Simulation summary

When MgCd2ZnS4 (Pmmm) is calculated with SevenNet-0 (machine-learned potential), the ΔE_f is -0.70 eV per atom.
When B1 PbTe is calculated with r2SCAN meta-GGA, the calculated smallest direct gap is 1.090 eV. In the lab, PbTe (Fm-3m) shows a smallest direct gap of 0.32 eV (rocksalt, 300 K, direct).
When MoSeTe (#187) (biaxially strained by -2% in the (0001) plane) is calculated with rev-vdW-DF2 (remark: doubtful), the total energy per atom referenced to zero strain is 11.11 meV/atom.
When NiPtFeMn (#47) is calculated with r²SCAN+rVV10, the near-Fermi-level density of states (DOS, window half-width ≈ 0.2 eV) is 0.524 states/eV per atom, the ⟨v_F⟩ is 4.676 10⁵ m/s, the spin polarisation near the Fermi level is -33.90 % and the highest spin moment of any atom is 3.829 μB.